Simulation summary

Compound	Space group	System	Method	Remark	Result	experiment
NbMoS4	P-6m2, #187	+2.4% biaxial strain in the (0001) plane	GFN1-xTB (tight binding)	without LO-TO splitting	ω_max(Γ) 385 cm⁻¹	-
cementite (iron carbide)	Pnma, #62	-	LDA	-	total magnetic moment per atom 1.41 μ_B/atom	saturation moment per atom = 1.2 μB (cementite, 291 K, average per Fe atom at 18 C)
strontium iodide (SrI2)	Fm-3m, #225	-	r2SCAN	-	shear modulus (VRH average) 6.97 GPa; VRH-averaged elastic modulus E 19.03 GPa; c11 52.25 GPa; c12 9.26 GPa; c44 2.49 GPa	-
Y2ZnSe4	P3m1	at 1.5 GPa	PET-OMat-S (machine-learned potential)	-	volume per atom 31.4 Å3/atom	-
FeRuBi2O6	Cm, #8	-	revTPSS	doubtful: it includes the strain energy of another functional's geometry	enthalpy of formation -1.03 eV/atom	-
Sn2WZrS4	P-6m2, #187	+1.5% biaxial strain in the (0001) plane	LDA	-	computed band-gap energy 0.00 eV	-
Sn4CuAg11	Amm2, #38	-	PET-OMat-S (machine-learned potential)	-	volume per atom 19.1 Å3/atom	-
PbCsBr2Cl	P4/mmm, #123	-0.8% biaxial strain in the (100) plane	WC	-	volume per atom 38.8 Å3/atom	-